DFT results

With PET-OMat-S (machine-learned potential), we obtain for Pt5Pb3 in Cmmm, no. 65 (remark: doubtful: it relaxed to a cell whose proportions differ from the given one's by over 8%) a softest optical mode frequency at q = 0 (negative if unstable) of -28.95 cm-1.

Calculations on In4As3Bi in Amm2, no. 38 with AM05 yield a volume per atom of 30.8 Å3/atom.